Calculated properties

| crystal | case | method | average Bader charge on the bonded F neighbours prior to recoil [e] | average Bader charge on the bonded Hf neighbours prior to recoil [e] | average Bader charge on the bonded O neighbours prior to recoil [e] |
|---|---|---|---|---|---|
| reconstruction of clean monoclinic HfO2(001) in which 2 F were then put in place of O at 11.4 per nm² | recoil ejection of HfF from the surface, kick along the outward normal to the group HfF as a whole with ligands that it shared with its neighbours, which has 3 Hf-O, 3 Hf-F and 1 F-Hf bonds to the surface and whose Hf lies 1.41 Å below the highest atom, 1.06 nm² cell at 0 K | r²SCAN | -0.74 | 2.73 | -1.26 |